Simulation summary

compound; symmetry; case; expt.; functional; remark; result
Cu2ZnSnS4; I-42m, tetragonal; Ga substitutional on Zn (GaZn), 1 in 4; -; DFT (PBEsol); -; substitution energy 0.6 eV
Cs2ZrPAs; Immm; -; -; DFT (PBE); -; "lattice parameter a 5.174 Å; length of lattice vector b 5.330 Å; c 15.01 Å; mass density 3.715 g cm⁻³; mean distance to the closest neighbouring atom 2.982 Å; minimum nearest-neighbour distance 2.587 Å"
GaAlNP; P3m1, trigonal; (11-20) facet, 5.2 Å film; -; DFT-LDA; doubtful: it includes the strain energy of another functional's geometry; E_surf 0.9 J m⁻²
PdPtGeSi; Pmn2_1, orthorhombic; -; -; PW91; -; DOS near EF (about ±0.2 eV) 0.255 states/eV per atom
WMoTeS3; -; 2D slab; -; DFT (PBEsol); doubtful; electron affinity 3.6 eV
GaAlO3; R-3; (0001) surface, 4.5 Å film; -; PBE+D4; doubtful: it includes the strain energy of another functional's geometry; E_surf 1.4 J m⁻²
PtPdSi; I-4m2, tetragonal; (100) facet, 10.1 Å film; -; vdW-DF-cx; -; vacuum work function 5.1 eV
rock-salt LaSe; Fm-3m; (001) surface, 18.3 Å film; -; BLYP; doubtful: it includes the strain energy of another functional's geometry; E_surf 0.4 J m⁻²
CuTe2I; P21/c; (110) surface, 8.0 Å film; -; hybrid DFT (HSE06); doubtful: the step to a band edge, which was taken from another method's bands, may not hold here; VBM depth below vacuum 5.6 eV
PtNiSi2; Pmn2_1, orthorhombic; (010) facet, 16.2 Å film; -; DFT (PBEsol); doubtful: it includes the strain energy of another functional's geometry; E_surf 2.1 J m⁻²
fluorite-type CoSi2; -; -; a = 5.356 Å (CaF2 structure, 298 K); DFT (PBEsol); -; lattice parameter a 5.313 Å
W4SSe7; Pm, monoclinic; neutral vacancy on the Se sublattice (VSe) (site 3 of 7), 24-atom cell; -; r2SCAN+rVV10; -; "average outward displacement of the defect's nearest neighbors -0.068 Å; maximum host-atom displacement 0.088 Å"